First-principles data

According to r²SCAN, NiSi [Pnma] (MnP-type structure, axes b < a < c, in tension along [010], other stresses relaxed) has a transverse strain ε_[100] under an applied tensile strain of 1% of -0.4 %, a transverse strain ε_[100] under an applied tensile strain of 2.5% of -1.0 %, a transverse strain ε_[100] under an applied tensile strain of 5% of -2.0 %, a transverse strain ε_[100] under an applied tensile strain of 7.5% of -2.7 %, a transverse strain ε_[100] under an applied tensile strain of 8.8% of -3.1 % and a transverse strain ε_[100] under an applied tensile strain of 10% of -3.2 %.
According to r²SCAN, an ordered alloy with C on 1 of 8 Al sites in AlN [P6_3mc, no. 186] (wurtzite-type, uncharged Al7CN8 cell in space group P3m1, [0001] tensile loading with all other stresses relaxed to zero) (remark: run without spin, though a magnetic state lies lower at the highest stress) has a transverse strain ε_[2-1-10] under an applied tensile strain of 1% of -0.2 %, a transverse strain ε_[2-1-10] under an applied tensile strain of 2.5% of -0.5 %, a transverse strain ε_[2-1-10] under an applied tensile strain of 5% of -0.8 %, a transverse strain ε_[2-1-10] under an applied tensile strain of 6.2% of -1.0 %, a transverse strain ε_[2-1-10] under an applied tensile strain of 7.5% of -1.2 % and a transverse strain ε_[2-1-10] under an applied tensile strain of 8.1% of -1.2 %.
At the r²SCAN level, AuAl2 [Fm-3m] (fluorite-type structure, in tension along [111], other stresses relaxed) shows a strain perpendicular to both the pulling direction and [1-10] at 1% axial extension of -0.3 %, a strain perpendicular to both the pulling direction and [1-10] at 2.5% axial extension of -0.8 %, a strain perpendicular to both the pulling direction and [1-10] at 5% axial extension of -1.5 %, a strain perpendicular to both the pulling direction and [1-10] at 7.5% axial extension of -2.1 %, a strain perpendicular to both the pulling direction and [1-10] at 10% axial extension of -2.7 % and a strain perpendicular to both the pulling direction and [1-10] at 12.5% axial extension of -3.3 %.
According to r²SCAN, InP [F-43m, no. 216] (stretched along [100] with all other stress components relaxed to a constant 4 GPa hydrostatic pressure, stress and strain in excess of their hydrostatic values) (remark: past the first instability in r2SCAN) has a strain perpendicular to both the pulling direction and [010] at 27.5% axial extension of -7.4 %, a strain perpendicular to both the pulling direction and [010] at 30% axial extension of -8.1 %, a strain perpendicular to both the pulling direction and [010] at 32.5% axial extension of -8.8 %, a strain perpendicular to both the pulling direction and [010] at 35% axial extension of -9.8 % and a strain perpendicular to both the pulling direction and [010] at 37.5% axial extension of -11.2 %.
According to r²SCAN, TaLiO3 [R3c, no. 161] (LiNbO3-type crystal, [2-1-10] tensile test, cell otherwise free to relax) has a transverse strain ε_[01-10] under an applied tensile strain of 1% of -0.1 %, a transverse strain ε_[01-10] under an applied tensile strain of 2.5% of -0.2 %, a transverse strain ε_[01-10] under an applied tensile strain of 5% of -0.3 %, a transverse strain ε_[01-10] under an applied tensile strain of 7.5% of -0.4 %, a transverse strain ε_[01-10] under an applied tensile strain of 8.1% of -0.4 % and a transverse strain ε_[01-10] under an applied tensile strain of 8.8% of -0.3 %.
According to r²SCAN, MoSi2 [I4/mmm] (C11b structure, in compression along [110], other stresses relaxed) has a transverse strain perpendicular to the loading direction and to [001] at 0.8% compressive strain of 0.1 %, a transverse strain perpendicular to the loading direction and to [001] at 2% compressive strain of 0.2 %, a transverse strain perpendicular to the loading direction and to [001] at 4% compressive strain of 0.4 %, a transverse strain perpendicular to the loading direction and to [001] at 6% compressive strain of 0.7 %, a transverse strain perpendicular to the loading direction and to [001] at 8% compressive strain of 0.9 % and a transverse strain perpendicular to the loading direction and to [001] at 10% compressive strain of 1.2 %.
At the r²SCAN level, TiN [Fm-3m] (under a constant hydrostatic tension of 2 GPa, in tension along [111], other stresses relaxed, stress and strain counted from the hydrostatic state) shows a strain perpendicular to both the pulling direction and [1-10] at 1% axial extension of -0.2 %, a strain perpendicular to both the pulling direction and [1-10] at 2.5% axial extension of -0.6 %, a strain perpendicular to both the pulling direction and [1-10] at 5% axial extension of -1.1 %, a strain perpendicular to both the pulling direction and [1-10] at 7.5% axial extension of -1.5 %, a strain perpendicular to both the pulling direction and [1-10] at 10% axial extension of -1.9 % and a strain perpendicular to both the pulling direction and [1-10] at 12.5% axial extension of -2.3 %.
At the r²SCAN level, TaN [P-6m2, no. 187] (WC-type phase, hydrostatically compressed to 8 GPa, then stretched along [0001], other stresses kept at their preload values, stress and strain measured from the preloaded state) shows a transverse strain ε_[2-1-10] under an applied tensile strain of 15% of -1.8 %.
At the r²SCAN level, BN [F-43m, no. 216] (under uniaxial tension along [110], all other stress components relaxed) (remark: past the first instability in r2SCAN) shows a transverse strain ε_[001] under an applied tensile strain of 15% of -2.8 %, a transverse strain ε_[001] under an applied tensile strain of 17.5% of -3.2 %, a transverse strain ε_[001] under an applied tensile strain of 20% of -3.6 %, a transverse strain ε_[001] under an applied tensile strain of 22.5% of -3.9 %, a transverse strain ε_[001] under an applied tensile strain of 25% of -4.1 % and a transverse strain ε_[001] under an applied tensile strain of 27.5% of -4.4 %.
At the r²SCAN level, AlNi [Pm-3m, no. 221] (under uniaxial tension along [111], all other stress components relaxed) shows a transverse strain ε_[1-10] under an applied tensile strain of 1% of -0.2 %, a transverse strain ε_[1-10] under an applied tensile strain of 2.5% of -0.5 %, a transverse strain ε_[1-10] under an applied tensile strain of 5% of -1.0 %, a transverse strain ε_[1-10] under an applied tensile strain of 7.5% of -1.4 %, a transverse strain ε_[1-10] under an applied tensile strain of 10% of -1.9 % and a transverse strain ε_[1-10] under an applied tensile strain of 12.5% of -2.4 %.
According to r²SCAN, Al2O3 [R-3c, no. 167] (corundum prototype, [10-11] tensile test, uniaxial stress state) has a transverse strain ε_[-12-10] under an applied tensile strain of 13.9% of 0.4 %, a transverse strain ε_[-12-10] under an applied tensile strain of 15% of 0.7 %, a transverse strain ε_[-12-10] under an applied tensile strain of 16.2% of 1.0 % and a transverse strain ε_[-12-10] under an applied tensile strain of 17.5% of 1.4 %.
At the r²SCAN level, GaAs [F-43m, no. 216] ([111] compression with full transverse and shear relaxation) shows a transverse strain perpendicular to the loading direction and to [1-10] at 12% compressive strain of 2.9 %, a transverse strain perpendicular to the loading direction and to [1-10] at 14% compressive strain of 3.7 %, a transverse strain perpendicular to the loading direction and to [1-10] at 16% compressive strain of 4.4 % and a transverse strain perpendicular to the loading direction and to [1-10] at 18% compressive strain of 5.2 %.